| formula | space group | system | method | remark | result |
|---|---|---|---|---|---|
| P42/mnm SnO$_2$ with [F_O] = 1.7×10²¹ cm⁻³ (3.12% of O sites) | - | periodic array of neutral dopants, at the undoped r2SCAN lattice | r²SCAN | not checked against measurements | change in the Fermi level's height above the CBM on including SOC (rigid bands of the undoped host filled with as many electrons) -0.001 eV |
| silicon carbide (SiC) | P6$_3$mc, No. 186 | F_C at the C core of the basal-plane 30° Shockley partial dislocation, 4H polytype, Burgers vector 1/3⟨1-100⟩, line along ⟨11-20⟩, glide plane (0001), core structure: glide set, with its core atoms paired along the line, one defect per 12.3 Å of line | HSE06 on r2SCAN geometries | not checked against measurements | (0/-1) transition level above the bulk valence band maximum for the defect in bulk material 3.02 eV |
| B-niobia | C2/c, No. 15 | titanium on the niobium site ($\mathrm{Ti_{Nb}}$), with the pure elements as reservoirs | HSE06 | a hybrid suits this metal reservoir poorly; not checked against measurements | formation energy with the Fermi level at midgap 0.44 eV; equilibrium charge state for a mid-gap Fermi level -1 e; E$_f$(q = +3, E$_F$ = E$_{VBM}$) -2.21 eV; E$_f$(q = +2, E$_F$ = E$_{VBM}$) -1.24 eV; E$_f$(q = -1, E$_F$ = E$_{VBM}$) 2.53 eV |
| amorphous HfF4 | - | reaction Hf* + F* + Si(CH3)3(OCH3)(g) → Hf(OCH3)* + SiF(CH3)3(g) at a top Hf atom (originally bonded to 6 F), 1.39 nm² cell | HSE06-D3(BJ)//r2SCAN+rVV10 | not checked against measurements; one site of one small amorphous model | reaction energy of ligand uptake -0.54 eV |
| Ag(110) substrate with a pseudomorphic Pd coating | - | - | r2SCAN+rVV10 | - | equibiaxial mismatch strain ε$_{xx}$ = ε$_{yy}$ relative to the film's own fcc (110) (tensile > 0) 4.8 % |
| clean TiN(100) slab | - | C atom (bonded to 2 H and 2 C; one of 2 alike) of intact adsorbed (benzene)(1,3-cyclohexadiene)ruthenium, coverage 0.86 per nm² | r2SCAN ΔSCF on r2SCAN+rVV10 geometries | not checked against measurements; partly dissociated, with a bond stretched by over 18%; the hole is probably overscreened in this small cell; a charge-transfer final state, so the main line may lie higher | core-level C 1s binding-energy shift (relative to C bonded to 2 H and 2 C in gaseous Ru(C6H6)(chd), after adding the adsorbate-free surface's work function) -1.33 eV; final-state (screening) part of the C 1s shift (relative to C bonded to 2 H and 2 C in gaseous Ru(C6H6)(chd), after adding the adsorbate-free surface's work function) -1.51 eV |
| InGaZnO$_4$ with an amorphous structure | - | O atom (bonded to 1 In, 1 Ga and 1 Zn; 3.03 Å from the defect) at an O vacancy (charge 0; the missing O was bonded to 2 In and 1 Zn; nearest metals In at 1.7 Å, In at 2.0 Å, Zn at 2.6 Å, Ga at 3.4 Å and Ga at 3.7 Å) | LAK on r2SCAN geometries | such values missed their lab check; a learned potential made the glass | ¹⁷O quadrupole coupling constant (C_Q) 4.72 MHz |
| Mg_Al–Hf_Al defect pair at the (21-30) 180° domain wall in wurtzite AlN | - | an IDB* with a kink every 2½ cells, whose step moves those kinks, charge 0, defect at (0.333, 0.667, 0) and (-0.333, 0.333, -0.5) of the non-polar parent's cell, one defect per 82 Å² of wall | r2SCAN+rVV10 | not checked against measurements | overall energy barrier for the domain wall to pass the defect, easier direction 1.119 eV; E$_a$ for domain-wall motion past the defect (overall, hard direction) 1.234 eV; DW migration barrier, defect-free, same wall area 1.025 eV |
| organosilicate glass (SiCOH) with two methyl groups to three Si (modelled as Si27C18O45H54) | - | reaction Si-CH3 + CH3OH → Si-OCH3 + CH4 of one molecule with one Si-CH3 bond, at one 1.83 Å bond picked as typical, with the attacked Si bonded to 3 O and 1 C, and the leaving C to 3 H and 1 Si at angles of 109°, 111° and 112° to the bond | r2SCAN+rVV10 | this method missed its lab check on reaction energies; the glass is a bond-switching model | Gibbs free energy of reaction at 25 °C with the byproduct released to the gas phase and each gas at 1 bar -1.18 eV; Gibbs free energy of reaction at 400 °C with the byproduct released to the gas phase and each gas at 1 bar -1.05 eV; Gibbs free energy of reaction at 900 °C with the byproduct released to the gas phase and each gas at 1 bar -0.87 eV |
| a polycrystalline fcc Au interconnect line with a 1 nm nonconducting liner | - | trench twice as deep as wide, 295 K, diffuse walls, grains as long as the conductor is wide | r2SCAN + a Boltzmann-Landauer line model | not checked against measurements; some of the line model's inputs missed their lab checks; the functionals differ widely on the bulk resistivity; the grain boundaries' resistance may not be converged; the grain boundaries' resistance may depend on the cell | per-length wire resistance in a 8 nm wide trench 1810 Ω/μm; per-length wire resistance in a 10 nm wide trench 858 Ω/μm; per-length wire resistance in a 15 nm wide trench 244 Ω/μm; per-length wire resistance in a 20 nm wide trench 106 Ω/μm; per-length wire resistance in a 50 nm wide trench 9.48 Ω/μm; per-length wire resistance in a 12 nm wide trench 481 Ω/μm |
| N in place of one Rh atom in the top plane of the Rh(100) surface | - | N relaxes off the site | r2SCAN+rVV10 on rescaled rev-vdW-DF2 geometries | the same calculation in rev-vdW-DF2 missed its lab check on pure metals | substitutional impurity formation energy (μ_N set by gaseous NH$_3$ minus 3/2 H$_2$, μ_Rh by bulk solid Rh) 0.99 eV; ΔE$_{seg}$ (this site minus the equivalent site at 3.7 Å depth) -2.79 eV |
| hafnium disilicide (HfSi$_2$) | Cmcm, No. 63 | hafnium vacancy defect ($\mathrm{Vac_{Hf}}$) | r²SCAN | not checked against measurements; a lower path may exist | migration volume for diffusion along [100] 11.5 Å^3; Vineyard prefactor for migration along a 600 THz; magnitude of the imaginary frequency at the saddle point for migration along a 2.7 THz |
| amorphous In-Ga-Zn oxide (In:Ga:Zn = 1:1:2) | - | H atom (neighbours Zn at 1.67 Å (which has 4 O), Zn at 1.71 Å (4 O); nearest O at 2.35 and 2.45 Å) at interstitial H (charge 0; as H on metal; nearest metals Zn at 1.7 Å, Zn at 1.7 Å, Ga at 2.7 Å, Zn at 3.1 Å and In at 3.2 Å) | HSE06 on r2SCAN geometries | a learned potential made the glass; the structure isn't a minimum in HSE06; this form is never the stable one in HSE06 | N$_s$↑ − N$_s$↓ in the atom's PAW sphere 0.177 electrons |
| C$_2$H$_2$* dissociation to 2 CH* on the Si termination of TaSi$_2$(10-12) | - | - | rev-vdW-DF2 | not checked against measurements | ΔE$_r$ (each adsorbed species calculated separately) -0.44 eV |
| amorphous SiBCN with 8% H (modelled as Si28B24N54C8H10) | - | one CH4 molecule, at one cell's lowest site, centred 3.09 Å from the nearest atom of the undisturbed glass, closest contact H to H 2.58 Å | r2SCAN+rVV10 | not checked against measurements; the glass is a bond-switching model; for the intact gas, which may also react with the glass | gas insertion energy E$_{ins}$ (w.r.t. the free gas, negative for binding) -0.45 eV; zero-point vibrational energy (ZPVE) correction to the solution energy 0.02 eV |
| extra Zn atom in borosilicate glass with four B to 15 Si | - | charge +1, Fermi level at mid-gap, mean over cells' lowest sites | DD-PBE0 on r2SCAN geometries | not checked against measurements; the glass is a bond-switching model | solution energy referenced to the isolated Zn atom 0.13 eV |